Simulation summary

With r2SCAN meta-GGA, we obtain for Mg2Zr2Pt3 (R-3m, No. 166) a mass density of 10.12 g cm⁻³, an average distance from each atom to its closest neighbor of 2.722 angstrom, a cell length a of 4.653 angstrom, a lattice parameter c of 21.43 angstrom and a Zr-site bond length averaged over the 13 nearest neighbours of 3.054 angstrom.
With HSE06+BSE, we obtain for Mg6TiO8 (Fm-3m) a binding energy of the lowest zero-momentum exciton of 1.858 eV, a photon energy of the first optically allowed exciton resonance of 3.874 eV and a refractive index at 589 nm including excitonic effects of 1.900.